Computed values

Calculations on a neutral vacancy on the silicon sublattice (VSi) (5-fold site) in ordered LaPt2Sn0.5Si1.5 in P-4m2, No. 115 (pure-element reservoirs, 30-atom supercell) with HSE06 (remark: doubtful: it includes the strain energy of another functional's geometry) yield an E_f of 2.70 eV.